At the optB88-vdW//rev-vdW-DF2 level, the reaction Ru(C6H6)(chd)* → Ru(C6H6)* + chd* on Ru(0001) precovered with 5.0 O per nm² (1.59 nm² cell, chd: 1,3-cyclohexadiene) (remark: the same calculation in rev-vdW-DF2 missed its lab check on clean surfaces' barriers; the path may rise further; only an estimate, as no saddle converged) shows a forward activation barrier from the adsorbed reactant of 1.18 eV.

At the optB88-vdW//rev-vdW-DF2 level, the reaction MoHCp2* → MoCp2* + H* on Mo(321) (remark: the same calculation in rev-vdW-DF2 missed its lab check) shows a forward activation barrier from the adsorbed reactant of 0.04 eV.

At the optB88-vdW//rev-vdW-DF2 level, the reaction SiO* → O* + Si* on Rh(211) (remark: the same calculation in rev-vdW-DF2 missed its lab check) shows a forward activation barrier from the adsorbed reactant of 1.29 eV and a transition-state energy relative to the gas-phase reactant of -2.48 eV.

At the r²SCAN+rVV10//rev-vdW-DF2 level, the reaction Al(CH3)Br2* → Al(CH3)Br* + Br* on Al-terminated γ-TiAl(110) (remark: the same calculation in rev-vdW-DF2 missed its lab check; the slab's lower magnetic state isn't used) shows a forward activation barrier from the adsorbed reactant of 0.14 eV and a transition-state energy relative to the gas-phase reactant of -1.79 eV.

According to RPBE//rev-vdW-DF2, bond scission in Mo(NH)Cl* to give MoCl* and NH* on a β-Mo₂N(001) slab terminated by Mo and N atoms has a forward activation barrier from the adsorbed reactant of 1.21 eV.

At the optB88-vdW//rev-vdW-DF2 level, decomposition of adsorbed Si₂Cl₆ to 2 SiCl₃* on tetragonal MoSi₂(112) terminated by Si (remark: the same calculation in rev-vdW-DF2 missed its lab check; the path may rise further; only an estimate, as no saddle converged) shows a forward activation barrier from the adsorbed reactant of 0.52 eV and a transition-state energy relative to the gas-phase reactant of -0.22 eV.

At the RPBE//rev-vdW-DF2 level, the reaction Nb(cyclo[CCHCHCHCH])* → Nb* + cyclo[CCHCHCHCH]* on Si-terminated NbSi2(10-12) (remark: the surface itself rearranges; a much lower path may exist; DFT didn't follow the whole path; the saddle is mainly another motion than the bond's breaking) shows a forward activation barrier from the adsorbed reactant of 2.91 eV.

At the optB88-vdW//rev-vdW-DF2 level, the cleavage of adsorbed TiHNCl into adsorbed TiHCl and one N adatom on the (N,Ti)-terminated (100) face of TiN (remark: the same calculation in rev-vdW-DF2 missed its lab check) shows a forward activation barrier from the adsorbed reactant of 3.07 eV.

According to RPBE//rev-vdW-DF2, the reaction SiI3OCH(CH3)2* → SiI2OCH(CH3)2* + I* on Si-terminated C49-TiSi2(021) (axes a < c < b) (remark: the reactant is unbound in this method, so this means little) has a forward activation barrier from the adsorbed reactant of 0.07 eV.